## La5Au4Zn in P4/mmm, no. 123
r²SCAN results
calculated bandgap: 0.0 eV

## Rb3Ag2F6 in I4/mmm
r²SCAN results
wavelength at the reflectance minimum: 520 nm
minimum reflectance of the dip: 2 %

## C16H17ClO2Sn in Cc, no. 9
r2SCAN+rVV10 results
calculated min. direct gap (incl. SOC): 4.66 eV

## barium perchlorate (Ba(ClO4)2) in Fddd, no. 70
r²SCAN results
incompressibility: 40 GPa